{"formula": "tetragonal LaRh2P2(1 0 0) slab", "sg": "I4/mmm", "case": "8.3 Å film", "xc": "r²SCAN+SOC", "remark": "doubtful: it includes the strain energy of another functional's geometry", "surface energy [J/m²]": 1.42}